Calculated properties

* interface between cobalt (0001) and yttrium oxyfluoride (0001) (rhombohedral oxyfluoride type): r2SCAN+rVV10 (remark: this method failed a lab check: a work of adhesion's change between two substrates) W_sep 0.530 J m-2, W_ad (capped at 2γ_metal) 0.526 J m-2, contact angle 143 deg
* strontium molybdate (001)/La2TiO5 (100): r2SCAN+rVV10 W_sep 1.19 J m-2, minimum distance across the interface d_min 1.97 Å, interface dipole barrier 0.524 eV
* cadmium telluride (110)/hexagonal boron nitride (0001): r2SCAN+rVV10 W_sep 0.204 J m-2, minimum distance across the interface d_min 3.52 Å, interface dipole barrier 0.186 eV
* Pm-3m YB6(110) on P6422 TaSi2(0001), fit 3: r2SCAN+rVV10 W_sep 3.04 J m-2, minimum distance across the interface d_min 1.98 Å, Φ(YB6) − Φ(TaSi2) 1.35 eV
* PtSn2 (110)/Ti5Te4 (100): r2SCAN+rVV10 W_sep 0.419 J m-2, minimum distance across the interface d_min 2.75 Å, Φ(PtSn2) − Φ(Ti5Te4) 0.646 eV
* calcium manganite (010)/magnesium silicide (111): r2SCAN+rVV10 W_sep 3.18 J m-2, minimum distance across the interface d_min 1.68 Å, interface dipole barrier 3.04 eV
* Pm-3m Pd3Sn(100) on Fm-3m RbF(100): r2SCAN+rVV10 (remark: this method failed a lab check: work of separation) W_sep 0.447 J m-2
* C2/c Cu6Sn5(100) on Fm-3m Cu(100), fit 3: r2SCAN+rVV10 W_sep 2.48 J m-2, minimum distance across the interface d_min 2.40 Å, Φ(Cu6Sn5) − Φ(Cu) -0.141 eV
* vanadium nitride (100)/iron diphosphide (101): r2SCAN+rVV10 (remark: this method failed a lab check: work of separation) W_sep 1.78 J m-2
* titanium nitride (100)/Te2SO7 (010): r2SCAN+rVV10 (remark: this method failed a lab check: work of separation) W_sep 0.700 J m-2
* Fd-3m YPt2(110) on Cmc21 ZrGeTe4(010): r2SCAN+rVV10 (remark: this method failed a lab check: work of separation) W_sep 1.48 J m-2
* Fm-3m Pd(111) on P-3m1 PdTe2(0001): r2SCAN+rVV10 W_sep 2.31 J m-2, minimum distance across the interface d_min 2.51 Å, Φ(Pd) − Φ(PdTe2) 0.499 eV